Calculated properties

DFT-PBEsol gives Al3CoMn2 (P4/mmm) a bulk elastic modulus of 151 GPa.
vdW-DF-cx gives C18H4F4N4Te4 (P-1) a calculated direct band gap of 1.171 eV.
vdW-DF3-opt2 predicts that Au2Ba3OSr (C2/m) has a DOS within ~0.4 eV of EF of 0.727 states/eV per atom.
DFT-HSE06 gives C4H7I2NS2 (Cc) a calculated E_gap of 3.18 eV.